Computed values

Compound; Space group; Case; Functional; Remark; Result
CoCu; P-6m2; -; WC; -; "DOS within ~0.2 eV of EF 1.023 states/eV per atom; average electron speed at the Fermi level 3.125 10⁵ m/s; spin polarisation near the Fermi level -65.97 %; maximum spin magnetic moment on a single atom 1.560 μB"
bcc ruthenium; -; -; GGA-PBEsol; -; "DOS within ~0.2 eV of EF 1.865 states/eV per atom; structural energy difference ΔE relative to the hcp phase 664.2 meV/atom"
WMo; Cmmm; -1.5% biaxial strain in the (001) plane; DFT-LDA; -; "DOS within ~0.2 eV of EF 0.545 states/eV per atom; average electron speed at the Fermi level 7.952 10⁵ m/s"
NbRu3Al2; Cmmm; +3.6% uniaxial strain along [001], other dimensions held; GGA-PBEsol; -; "DOS within ~0.2 eV of EF 0.409 states/eV per atom; energy relative to the unstrained structure 20.22 meV/atom; σ (uniaxial, tension positive) 12.62 GPa"
AlB2-type niobium diboride; P6/mmm; +1.5% uniaxial strain along [1-100], other dimensions held; SCAN; -; "DOS within ~0.2 eV of EF 0.335 states/eV per atom; average electron speed at the Fermi level 8.281 10⁵ m/s; energy relative to the unstrained structure 3.966 meV/atom; σ (uniaxial, tension positive) 8.846 GPa"
PtSn; Pm-3m; on the lattice of CoSn; DFT-LDA; -; "DOS within ~0.2 eV of EF 0.252 states/eV per atom; average electron speed at the Fermi level 11.48 10⁵ m/s; polycrystalline shear modulus in the Voigt-Reuss-Hill approximation 52.90 GPa; Young's modulus E in the Hill approximation 152.6 GPa; elastic stiffness coefficient c11 459.0 GPa; elastic stiffness coefficient c12 431.6 GPa"
TaTi3Si4; Pmmm; -0.8% uniaxial strain along [100]; GGA-PBEsol; -; "DOS within ~0.2 eV of EF 0.573 states/eV per atom; energy relative to the unstrained structure 0.387 meV/atom; σ (uniaxial, tension positive) -1.282 GPa"
ScAl; Fd-3m; -; WC; doubtful; DOS within ~0.2 eV of EF 1.250 states/eV per atom
PbSi3C2Ge2; P3m1; -; r2SCAN+rVV10; -; DOS within ~0.2 eV of EF 0.167 states/eV per atom
CuGe2SnTe5; P3m1; -; DFT-LDA; -; DOS within ~0.2 eV of EF 0.603 states/eV per atom
Fe2GaP; P21; +3% biaxial strain in the (001) plane; GGA-PBEsol; -; "DOS within ~0.2 eV of EF 0.747 states/eV per atom; spin polarisation near the Fermi level -63.11 %; maximum spin magnetic moment on a single atom 1.119 μB; energy relative to the unstrained structure 15.07 meV/atom; average in-plane normal stress (+ tensile, − compressive) 7.072 GPa"
NbPtS4; P2/m; on the lattice of NbPtSe4; GGA-PBE; -; DOS within ~0.2 eV of EF 0.571 states/eV per atom
Ti3Ga; Fm-3m; -; GGA-PBE; -; "DOS within ~0.2 eV of EF 1.129 states/eV per atom; average electron speed at the Fermi level 2.190 10⁵ m/s; spin polarisation near the Fermi level -8.96 %"
TiMo3Ru4; Cmmm; -; DFT-LDA; -; DOS within ~0.2 eV of EF 0.597 states/eV per atom
VGa3; Pm-3n; at 20 GPa; GGA-PBEsol; "not the ground state; doubtful"; "DOS within ~0.2 eV of EF 0.776 states/eV per atom; spin polarisation near the Fermi level 57.47 %; maximum spin magnetic moment on a single atom 0.353 μB"
Fe2Pt3Ni3; C2/m; -; GGA-PBE; -; "DOS within ~0.2 eV of EF 1.056 states/eV per atom; spin polarisation near the Fermi level -55.09 %; maximum spin magnetic moment on a single atom 2.814 μB"
ThCu2; P6/mmm; -; GGA-PBEsol; -; "DOS within ~0.2 eV of EF 0.687 states/eV per atom; average electron speed at the Fermi level 4.116 10⁵ m/s"
YScSn; I4/mmm; -; GGA-PBE; -; "DOS within ~0.2 eV of EF 1.303 states/eV per atom; polycrystalline shear modulus in the Voigt-Reuss-Hill approximation 37.66 GPa; Young's modulus E in the Hill approximation 94.41 GPa; elastic stiffness coefficient c11 97.35 GPa; elastic stiffness coefficient c12 50.21 GPa; elastic stiffness coefficient c13 33.38 GPa"
AuCuSn8; C222; -; GGA-PBEsol; doubtful; DOS within ~0.2 eV of EF 0.458 states/eV per atom
PbGe7; I-42m; -; GGA-PBEsol; -; DOS within ~0.2 eV of EF 0.053 states/eV per atom
CdAg; Pm-3m; -; GGA-PBEsol; -; "DOS within ~0.2 eV of EF 0.253 states/eV per atom; average electron speed at the Fermi level 15.12 10⁵ m/s"
Ni2AgSn; Fm-3m; +3% uniaxial strain along [111]; DFT-LDA; -; "DOS within ~0.2 eV of EF 0.544 states/eV per atom; average electron speed at the Fermi level 6.290 10⁵ m/s; energy relative to the unstrained structure 7.037 meV/atom; σ (uniaxial, tension positive) 5.085 GPa"
Ge2SiC; P-4m2; +2% biaxial strain in the (001) plane, other dimensions held; r²SCAN; -; DOS within ~0.2 eV of EF 0.048 states/eV per atom
AuS (gold monosulfide); Fm-3m; -; GGA-PBE; -; "DOS within ~0.2 eV of EF 0.444 states/eV per atom; average electron speed at the Fermi level 10.25 10⁵ m/s"